Calculated properties

Al2La (Fd-3m), interstitial N; PBEsol (remark: not checked against measurements); defect formation energy relative to the lowest-energy N site at the Al-rich limit where a native defect becomes spontaneous: 0.00 eV; defect formation energy relative to the lowest-energy N site at the La-rich limit where a native defect becomes spontaneous: 0.00 eV; E_f − E_f,min for N sites at mid-range chemical potentials: 0.00 eV
wurtzite Al0.67Sc0.33N(0001) film sandwiched between Rh-terminated RhAl(001) electrodes under short-circuit conditions, RhAl of CsCl structure type constrained to the film's in-plane cell, ordered alloy 8 cationic layers thick with minority cations along zigzag chains, one domain, sharp interfaces; r2SCAN+rVV10 (remark: not checked against measurements); min. principal electrode strain for lattice matching to the film (tensile > 0): -5.3 %; max. principal electrode strain for lattice matching to the film (tensile > 0): -1.1 %
the reaction Cu(acac)2* → Cu(CH3C(O)CHC(CH2)O)(acac)* + H* on Al-terminated θ-CuAl2(001) precovered with 1.6 acac per nm², 1.83 nm² cell, acac: acetylacetonate; r2SCAN+rVV10//rev-vdW-DF2 (remark: the same calculation in rev-vdW-DF2 missed its lab check on clean surfaces' barriers; the surface itself rearranges; the layer rearranges into a higher form than its reference, and a lower one may exist); transition-state energy referenced to the vapour-phase reactant: -3.03 eV; difference in gas-referenced transition-state energy between the covered and clean surfaces (covered − clean): 0.33 eV
bixbyite indium oxide (Ia-3), indium monovacancy (V_In), In(S6) site, q = -3, without phonon-carrier scattering, n_def = 1e20 cm⁻³; HSE06 (partly with r2SCAN force constants) + T-matrix and Boltzmann transport (remark: the same calculation in r2SCAN missed its lab check on dopants that give free carriers; the defect's scattering is probably a little low; a lower structure may have been missed; this charge state may not be the stable one); reduction in lattice thermal conductivity at 300 K: 29 %; thermal resistivity increment ΔW (300 K): 31 m K/kW
oxygen-deficient Sc-doped rutile TiO2 (2 Ti-site Sc and 1 O vacancy in 8 f.u.), lowest arrangement found, (110) film clamped to the lattice of RuO2, space group Imm2, the ideal rutile cell's axes a ≤ b; r2SCAN+rVV10 (remark: this method missed its lab check; for one orientation of the dopants; r2SCAN+rVV10 missed a lab check of how strain shifts anatase's soft mode; undoped rutile TiO2 comes out much too soft); soft-mode frequency along the a axis: 272 1/cm; soft-mode frequency ωs in the b direction: 272 1/cm; frequency of the c-polarised soft phonon: 98 1/cm; soft-mode fraction of the ionic dielectric constant along a: 0.17; soft-mode fraction of the ionic dielectric constant along b: 0.17; soft-mode fraction of the ionic dielectric tensor component ε_ion,cc: 0.18
CHCCHO* → HCO* + CHC* on Co(0001); RPBE//rev-vdW-DF2 (remark: not checked against measurements); ΔrE for separately adsorbed species: 0.37 eV
SiH2F(ads) → SiHF(ads) + H(ads) on NiSi(111) with mixed Ni/Si termination; optB88-vdW//rev-vdW-DF2 (remark: not checked against measurements); ΔrE for separately adsorbed species: -0.48 eV
gas-phase dissociative ionization e⁻ + RhCp(CO)(OH2) → RhCp(CO) + H2O⁺ + 2 e⁻; r2SCAN-D4//ωB97X-D3(BJ) (remark: not checked against measurements; a ground state's spin is unsure); thermochemical threshold at 0 K: 13.19 eV
β-Si3N4(0001) with 6.0 F and 6.0 NH per nm², surface Si atom (bonded to F and 2 N, and to F of the adsorbate; 0.4 Å below the adsorbate-free surface's top heavy atom) beside reacted F2 (split into F (on N) and F (on Si)), coverage 0.67 per nm²; r2SCAN ΔSCF on r2SCAN+rVV10 geometries (remark: its lab check passed, but had no case like this; other products may be lower); Si 2p3/2 BE (vs. E_vac of the adsorbate-free surface, one-point calibration to experiment): 108.00 eV; XPS chemical shift of Si 2p3/2 from the substrate component: 1.21 eV; initial-state component of the Si 2p3/2 binding energy shift with respect to the substrate line: 0.44 eV; relaxation contribution to the Si 2p3/2 chemical shift with respect to the substrate peak: 0.77 eV
aqueous-phase [VO(C2O4)(OH)(H2O)2], octahedral, singlet, ligand bound by 2 carboxyl O; ligand, in any protonation state: oxalate; ωB97M-V/SMD//B3LYP-D4 with 12 explicit outer waters; total outer-water charge (IAO): 0.31 e
the second transition state in the aqueous cleavage of the W-O bond of WO2(OH)-OWO2OH (a cluster model of WO3) by HF, 3 further explicit waters, etchant at 1 mol/L, a path on which the metal first binds the new group; at this point: W-O breaks; ωB97M-V/SMD//B3LYP-D4; Wiberg index of the scissile W–O bond to the leaving group: 0.04; q_IAO(central W): 2.13 e; leaving O atom charge (IAO): -0.73 e
the gas-phase dissociation SiMe2(OtBu)⁺ → SiMe2 + OtBu⁺ (rearranged); ωB97M-V//ωB97X-D3(BJ) (remark: not checked against measurements); 0 K dissociation energy: 3.90 eV
rhodium aluminide (RhAl) (Pm-3m), hydrogen hopping between interstitial positions, in H2 at 1 bar, quantum tunnelling not included, treated as a dilute solid solution with no compound phases; PBEsol + harmonic transition-state theory on rescaled r2SCAN geometries and vibrations (remark: not checked against measurements); base-10 logarithm of the permeability in atoms per meter per second at 100 °C: -1.6; base-10 logarithm of the permeability in atoms per meter per second at 400 °C: 7.8; base-10 logarithm of the permeability in atoms per meter per second at 800 °C: 12.2
a-InGaZnO4 (cooling rate 3 K/ps), In atom (bonded to 5 O; to 6 O without the defect; 2.48 Å from the defect) at interstitial H (charge -1; as a hydroxyl; nearest metals Zn at 2.3 Å, Ga at 2.3 Å, In at 2.5 Å, Ga at 2.8 Å and In at 2.8 Å); r²SCAN (remark: such values missed their lab check, which had only other elements; a learned potential made the glass; it may ionize in a larger cell; metals trap two of the electrons, and in HSE06 such forms are almost never as stable as charge +1); ¹¹⁵In C_Q: -139 MHz; asymmetry parameter η of the electric field gradient tensor: 0.37
amorphous mixed oxide of indium, gallium and zinc in the atomic proportions 2:1:3, Zn atom (bonded to 4 O at 1.92 to 2.04 Å), non-defective cell, melt-quench realization 2; r2SCAN with semicore states (remark: such values missed their lab check; a learned potential made the glass); QCC C_Q for Zn-67: 15.8 MHz
amorphous mixed oxide of indium, gallium and zinc in the atomic proportions 2:3:1, metal with a share of the trapped electrons at interstitial H (charge -1; with two electrons trapped on metals); HSE06 ΔSCF on r2SCAN geometries (remark: not checked against measurements; a learned potential made the glass; without the cell's charged background, about 0.2 eV higher per unit of positive charge; most sites may ionize in a larger cell; some sites include a lasting rearrangement of the glass; most sites are probably less stable than at charge +1); In 3d BE shift vs. the defect-free film's In mean (average of 7 In sites): -0.63 eV; min. ΔBE(In 3d) (7 In sites, vs. mean In BE of the defect-free film): -1.33 eV; In 3d core-level binding energy shift relative to the In average in the defect-free film (maximum over 7 sites where the atom is In): -0.38 eV
4H-SiC (P63mc), Be on C's site, 4H polytype, quasi-cubic (k) C site, charge +4, Be relaxed off the site, like an interstitial beside a vacancy, no free-carrier scattering, averaged over directions; PBEsol (partly with r2SCAN force constants) + T-matrix and Boltzmann transport (remark: the same calculation in r2SCAN missed its lab check on dopants that give free carriers; the defect's scattering is probably a little low; from a small supercell, whose images affect the defect strongly); concentration of defects at which the phonon thermal conductivity at 300 K falls by 10%: 3e+18 per cm³; concentration of defects at which the phonon thermal conductivity at 300 K falls by 50%: 5.5e+19 per cm³
B3 aluminum phosphide, silicon atom occupying a phosphorus lattice site (Si_P), defects of charge -1 at 1 × 10²⁰ cm⁻³, no scattering by free electrons or holes; HSE06 (partly with r2SCAN force constants) + T-matrix and Boltzmann transport (remark: the same calculation in r2SCAN missed its lab check on dopants that give free carriers; the defect's scattering is probably a little low; the change in the bonds probably reaches beyond the atoms calculated); κph at 300 K for a 20 nm phonon-boundary scattering length: 13.1 W/m·K; κph at 300 K for a 100 nm phonon-boundary scattering length: 31.4 W/m·K; κph at 300 K for a 1000 nm phonon-boundary scattering length: 62.8 W/m·K
WO2Br2_ads on tungsten (110); detailed balance with unit sticking on rev-vdW-DF2 (remark: this method missed its lab check on binding energies; a bond is so stretched that an adsorbate may be little more than its pieces); log10 of the desorption rate constant in s⁻¹ at 200 °C: -31.8; log10 of the desorption rate constant in s⁻¹ at 300 °C: -23.1; log10 of the desorption rate constant in s⁻¹ at 400 °C: -17.1
gaseous Rh(C2H4)(acac), acac: acetylacetonate; ωB97M-V//ωB97X-D3(BJ); multiplicity of the most stable spin state: 1
Mo(OH)* → MoO* + H* on the Si-terminated tetragonal MoSi2(112) surface; r2SCAN+rVV10//rev-vdW-DF2 (remark: the same calculation in rev-vdW-DF2 missed its lab check); energy barrier for the surface reaction from the adsorbed initial state: 1.44 eV
clean α-Al2O3(0001) slab, C atom (bonded to 3 H and N; one of 4 alike) of intact adsorbed W(NtBu)2(NMe2)2, 0.73 nm⁻² coverage; PBEsol ΔSCF on r2SCAN+rVV10 geometries (remark: its lab check passed, but had no case like this); C 1s BE (vs. E_vac of the adsorbate-free surface, one-point calibration to experiment): 290.78 eV
hydroxylated monoclinic HfO2 (-111) facet with 2.3 terminal OH and 2.3 μ-OH groups per nm², N atom (bonded to N and O) of intact adsorbed N2O, 0.76 nm⁻² coverage; r2SCAN+rVV10; d_N-N: 1.12 angstrom; bond distance R(N–O): 1.19 angstrom; vertical offset Δz from the highest non-H atom of the pre-adsorption surface: 1.1 angstrom
the gas-phase dissociation Mo(MeCp)2 → Mo(MeCp) + MeCp; B2GP-PLYP-D3(BJ)//ωB97X-D3(BJ) (remark: not checked against measurements); ΔE_diss(0 K): 5.78 eV